First-principles data

Cl5CoKMn (C2/c)
functional: r2SCAN+U+rVV10 shifted to the HSE06 gap
direct absorption edge (α = 1 μm⁻¹): 4.28 eV
calculated absorption onset relative to the band gap: 0.06 eV
direct absorption edge (α = 10 μm⁻¹): 5.65 eV
absorption coefficient at 589 nm from direct transitions: 0.00 per μm
photovoltaic efficiency limit of a 0.5 μm film from direct optical transitions: 0.0 %

CdNaPS4 (I-4)
functional: r2SCAN+rVV10 shifted to the HSE06 gap
direct absorption edge (α = 1 μm⁻¹): 4.41 eV
calculated absorption onset relative to the band gap: 0.40 eV
direct absorption edge (α = 10 μm⁻¹): 4.82 eV
absorption coefficient at 589 nm from direct transitions: 0.00 per μm
photovoltaic efficiency limit of a 0.5 μm film from direct optical transitions: 0.0 %

BaO5PuRb2 (Immm)
functional: r2SCAN shifted to the HSE06 gap
direct absorption edge (α = 1 μm⁻¹): 2.98 eV
calculated absorption onset relative to the band gap: 0.26 eV
direct absorption edge (α = 10 μm⁻¹): 4.28 eV
absorption coefficient at 589 nm from direct transitions: 0.00 per μm
photovoltaic efficiency limit of a 0.5 μm film from direct optical transitions: 0.9 %

O6Sr3W (P2_1/c)
functional: r2SCAN shifted to the HSE06 gap
direct absorption edge (α = 1 μm⁻¹): 4.92 eV
calculated absorption onset relative to the band gap: 0.37 eV
direct absorption edge (α = 10 μm⁻¹): 5.14 eV
absorption coefficient at 589 nm from direct transitions: 0.00 per μm
photovoltaic efficiency limit of a 0.5 μm film from direct optical transitions: 0.0 %

K2NaPdF6 (I4/mmm)
functional: r2SCAN shifted to the HSE06 gap
direct absorption edge (α = 1 μm⁻¹): 3.31 eV
calculated absorption onset relative to the band gap: 0.61 eV
direct absorption edge (α = 10 μm⁻¹): 3.54 eV
absorption coefficient at 589 nm from direct transitions: 0.00 per μm
photovoltaic efficiency limit of a 0.5 μm film from direct optical transitions: 2.0 %

CFN2Y (Cmcm)
functional: r2SCAN shifted to the HSE06 gap
direct absorption edge (α = 1 μm⁻¹): 4.97 eV
calculated absorption onset relative to the band gap: 0.89 eV
direct absorption edge (α = 10 μm⁻¹): 5.50 eV
absorption coefficient at 589 nm from direct transitions: 0.00 per μm
photovoltaic efficiency limit of a 0.5 μm film from direct optical transitions: 0.0 %

FrAg(NO3)2 (C2/m)
functional: r2SCAN shifted to the HSE06 gap
direct absorption edge (α = 1 μm⁻¹): 4.66 eV
calculated absorption onset relative to the band gap: 0.12 eV
direct absorption edge (α = 10 μm⁻¹): 4.79 eV
absorption coefficient at 589 nm from direct transitions: 0.00 per μm
photovoltaic efficiency limit of a 0.5 μm film from direct optical transitions: 0.0 %

CoO8P2Sb (P-1)
functional: r2SCAN+U shifted to the HSE06 gap
direct absorption edge (α = 1 μm⁻¹): 3.26 eV
calculated absorption onset relative to the band gap: 0.23 eV
direct absorption edge (α = 10 μm⁻¹): 5.43 eV
absorption coefficient at 589 nm from direct transitions: 0.00 per μm
photovoltaic efficiency limit of a 0.5 μm film from direct optical transitions: 2.2 %

HfLaO11Ta3 (C2)
functional: r2SCAN shifted to the HSE06 gap
direct absorption edge (α = 1 μm⁻¹): 5.23 eV
calculated absorption onset relative to the band gap: 0.23 eV
direct absorption edge (α = 10 μm⁻¹): 5.50 eV
absorption coefficient at 589 nm from direct transitions: 0.00 per μm
photovoltaic efficiency limit of a 0.5 μm film from direct optical transitions: 0.0 %

NaCeSn2Cl8 (P-1)
functional: r2SCAN+U shifted to the HSE06 gap
direct absorption edge (α = 1 μm⁻¹): 4.99 eV
calculated absorption onset relative to the band gap: 0.91 eV
direct absorption edge (α = 10 μm⁻¹): 5.91 eV
absorption coefficient at 589 nm from direct transitions: 0.00 per μm
photovoltaic efficiency limit of a 0.5 μm film from direct optical transitions: 0.0 %

F5LiNaTl (C2/c)
functional: r2SCAN shifted to the HSE06 gap
direct absorption edge (α = 1 μm⁻¹): 5.75 eV
calculated absorption onset relative to the band gap: 0.60 eV
direct absorption edge (α = 10 μm⁻¹): 6.13 eV
absorption coefficient at 589 nm from direct transitions: 0.00 per μm
photovoltaic efficiency limit of a 0.5 μm film from direct optical transitions: 0.0 %

O5Se2Ti (C2/c)
functional: r2SCAN+U+rVV10 shifted to the HSE06 gap
direct absorption edge (α = 1 μm⁻¹): 2.89 eV
calculated absorption onset relative to the band gap: 0.11 eV
direct absorption edge (α = 10 μm⁻¹): 2.99 eV
absorption coefficient at 589 nm from direct transitions: 0.00 per μm
photovoltaic efficiency limit of a 0.5 μm film from direct optical transitions: 5.6 %

Ag2MgZr2F14 (C2/m)
functional: r2SCAN shifted to the HSE06 gap
direct absorption edge (α = 1 μm⁻¹): 3.06 eV
calculated absorption onset relative to the band gap: 0.07 eV
direct absorption edge (α = 10 μm⁻¹): 3.23 eV
absorption coefficient at 589 nm from direct transitions: 0.00 per μm
photovoltaic efficiency limit of a 0.5 μm film from direct optical transitions: 3.8 %

Bi2MgF12 (P-1)
functional: r2SCAN+rVV10 shifted to the HSE06 gap
direct absorption edge (α = 1 μm⁻¹): 4.63 eV
calculated absorption onset relative to the band gap: 0.04 eV
direct absorption edge (α = 10 μm⁻¹): 5.01 eV
absorption coefficient at 589 nm from direct transitions: 0.00 per μm
photovoltaic efficiency limit of a 0.5 μm film from direct optical transitions: 0.0 %

KTe3O6F (R-3)
functional: r2SCAN shifted to the HSE06 gap
direct absorption edge (α = 1 μm⁻¹): 4.60 eV
calculated absorption onset relative to the band gap: 0.13 eV
direct absorption edge (α = 10 μm⁻¹): 4.93 eV
absorption coefficient at 589 nm from direct transitions: 0.00 per μm
photovoltaic efficiency limit of a 0.5 μm film from direct optical transitions: 0.0 %

AlBa3HO4 (Pnma)
functional: r2SCAN shifted to the HSE06 gap
direct absorption edge (α = 1 μm⁻¹): 5.31 eV
calculated absorption onset relative to the band gap: 0.00 eV
direct absorption edge (α = 10 μm⁻¹): 5.63 eV
absorption coefficient at 589 nm from direct transitions: 0.00 per μm
photovoltaic efficiency limit of a 0.5 μm film from direct optical transitions: 0.0 %

TlBeScS3 (Cmcm)
functional: r2SCAN shifted to the HSE06 gap
direct absorption edge (α = 1 μm⁻¹): 2.95 eV
calculated absorption onset relative to the band gap: 0.29 eV
direct absorption edge (α = 10 μm⁻¹): 3.36 eV
absorption coefficient at 589 nm from direct transitions: 0.00 per μm
photovoltaic efficiency limit of a 0.5 μm film from direct optical transitions: 5.1 %

Cs3HMo2O8 (C2/m)
functional: r2SCAN shifted to the HSE06 gap
direct absorption edge (α = 1 μm⁻¹): 5.92 eV
calculated absorption onset relative to the band gap: 0.10 eV
direct absorption edge (α = 10 μm⁻¹): 5.98 eV
absorption coefficient at 589 nm from direct transitions: 0.00 per μm
photovoltaic efficiency limit of a 0.5 μm film from direct optical transitions: 0.0 %

AlBCsHO9P2 (P2_1/c)
functional: r2SCAN shifted to the HSE06 gap
direct absorption edge (α = 1 μm⁻¹): 8.05 eV
calculated absorption onset relative to the band gap: 0.85 eV
direct absorption edge (α = 10 μm⁻¹): 9.44 eV
absorption coefficient at 589 nm from direct transitions: 0.00 per μm
photovoltaic efficiency limit of a 0.5 μm film from direct optical transitions: 0.0 %

Li4DyHo3S8 (R-3m)
functional: r2SCAN shifted to the HSE06 gap
remark: 4f levels left out
direct absorption edge (α = 1 μm⁻¹): 3.87 eV
calculated absorption onset relative to the band gap: 1.01 eV
direct absorption edge (α = 10 μm⁻¹): 3.93 eV
absorption coefficient at 589 nm from direct transitions: 0.00 per μm
photovoltaic efficiency limit of a 0.5 μm film from direct optical transitions: 0.1 %

C3H9ClN4O7 (P-1)
functional: r2SCAN+rVV10 shifted to the HSE06 gap
direct absorption edge (α = 1 μm⁻¹): 3.90 eV
calculated absorption onset relative to the band gap: 0.04 eV
direct absorption edge (α = 10 μm⁻¹): 5.14 eV
absorption coefficient at 589 nm from direct transitions: 0.00 per μm
photovoltaic efficiency limit of a 0.5 μm film from direct optical transitions: 0.1 %

NiAl2O4 (Cm)
functional: r2SCAN+U shifted to the HSE06 gap
direct absorption edge (α = 1 μm⁻¹): 4.23 eV
calculated absorption onset relative to the band gap: 0.00 eV
direct absorption edge (α = 10 μm⁻¹): 5.91 eV
absorption coefficient at 589 nm from direct transitions: 0.00 per μm
photovoltaic efficiency limit of a 0.5 μm film from direct optical transitions: 0.0 %

AuO4P (C2/c)
functional: r2SCAN shifted to the HSE06 gap
direct absorption edge (α = 1 μm⁻¹): 3.78 eV
calculated absorption onset relative to the band gap: 0.22 eV
direct absorption edge (α = 10 μm⁻¹): 4.19 eV
absorption coefficient at 589 nm from direct transitions: 0.00 per μm
photovoltaic efficiency limit of a 0.5 μm film from direct optical transitions: 0.5 %

BiN2F5 (Immm)
functional: r2SCAN+rVV10 shifted to the HSE06 gap
direct absorption edge (α = 1 μm⁻¹): 4.77 eV
calculated absorption onset relative to the band gap: 0.35 eV
direct absorption edge (α = 10 μm⁻¹): 5.17 eV
absorption coefficient at 589 nm from direct transitions: 0.00 per μm
photovoltaic efficiency limit of a 0.5 μm film from direct optical transitions: 0.0 %